DFT results

formula & space group & method & remark & E_form [eV/atom] \\
\hline
TaHfGe2 & P4/mmm & rev-vdW-DF2 & - & -0.24 \\
In2NP & P-6m2 & r²SCAN & doubtful: it includes the strain energy of another functional's geometry & 0.61 \\
FeSbAsS & P4/nmm & LDA & doubtful: it includes the strain energy of another functional's geometry & 0.14 \\
Pb5C4Ge & R3m & r²SCAN & doubtful: it includes the strain energy of another functional's geometry & 1.25 \\